DFT results

- TaPt2 (space group Cmcm), (001) surface, 11.8 Å film: hybrid DFT (HSE06) electronic DOS in a window of about ±0.2 eV centered on the Fermi energy 0.386 states/eV per atom
- B2 VRu, Ca substituting for vanadium, Ca doping level: 25%: PBEsol+DMFT highest long-lived on-site d-electron moment in the paramagnetic (PM) phase 0.318 μB, largest instantaneous d-shell magnetic moment 1.889 μB
- HfZrCS (space group P-3m1, trigonal), neutral S on the C site (next to 6 Zr), 32-atom supercell, elemental reference states: r²SCAN+D3(BJ)+SOC formation enthalpy 0.21 eV
- CaP₂O₄H₄ (space group C2/c, monoclinic), F substituting for O (2-fold site), 1 out of 16: DFT (r2SCAN) total magnetization of the cell 1 μB, max. atomic spin moment m_s 0.103 μB
- SiS₂, nanosheet: WC VBM depth below vacuum 6.49 eV
- BaAg₃Te₃ (space group R-3, rhombohedral): DFT (r2SCAN) lattice constant a 7.990 angstrom, c 24.28 angstrom
- LaPd₂Al₄Si (space group P4/nmm, tetragonal): DFT (r2SCAN) lattice constant a 5.978 angstrom, c 8.285 angstrom
- W₂MoAl₃N₆ (space group P3m1, trigonal), neutral Al vacancy (site 2 of 3), 48-atom supercell, elemental reference states: DFT (PBEsol) (remark: doubtful) formation enthalpy 6.55 eV
- W₃Ti₅Si₈ (space group Pmm2, orthorhombic): HISS+SOC electronic DOS in a window of about ±0.4 eV centered on the Fermi energy 0.351 states/eV per atom
- Cs₂Te₃ (space group Immm, orthorhombic): DFT (r2SCAN) lattice constant a 4.456 angstrom, b-axis length 8.918 angstrom, c 11.18 angstrom, volumetric mass density 4.849 g/cm³, mean distance to the closest neighbouring atom 3.413 angstrom, shortest interatomic contact 3.081 angstrom
- alpha-GaN, Rh substituting for Ga, 1 out of 18: DFT (PBEsol) substitution energy E_sub 4.95 eV
- ordered Hf₀.₂₅Zr₀.₅Ti₀.₂₅N(010) slab (space group C2/m, monoclinic), 6.3 Å thick film: DFT (PBEsol) vacuum work function 3.16 eV
- ordered ZrIn₀.₅Al₀.₅ (space group I-4m2, tetragonal): r²SCAN+D3(BJ)-ATM atomic volume 20.9 Å3/atom
- NiCu(001) slab (space group C2/m, monoclinic), 3.8 Å thick film: DFT (LDA) vacuum work function 5.38 eV
- Y₂Rh₃Si (space group P6₃/mmc, hexagonal), neutral Rh on the Y site, supercell of 36 atoms: DFT (r2SCAN) electronic DOS in a window of about ±0.4 eV centered on the Fermi energy 0.551 states/eV per atom
- Hf₄FeCu₃ (space group Pmmm, orthorhombic), Pd substituting for Cu (next to 4 Cu, 2 Fe and 8 Hf), 1 out of 12: hybrid DFT (HSE06) (remark: doubtful: the cells may differ in a second way, such as a distortion that only some of them made, so their differences needn't come from the stated change) electronic DOS in a window of about ±0.4 eV centered on the Fermi energy 0.544 states/eV per atom